DFT results

Task: estimate the r2SCAN+rVV10 result for Ca4Ti4O11 in P1.
Answer: formation energy from the elements -3.36 eV per atom

Q: What does r2SCAN give for AuSi15C16 in Cm, #8?
A: The magnetic moment per atom is 0.00 μB/atom.